Within r2SCAN, Li2PtGa in F-43m (remark: not checked against measurements) is found to have a squared Drude plasma energy of 57.1 eV².

Within ωB97X-D3(BJ), gaseous MoCl(NCMe)2 (name: bis(acetonitrile)chloromolybdenum) is found to have an energy of zero-point vibrations of 2.567 eV.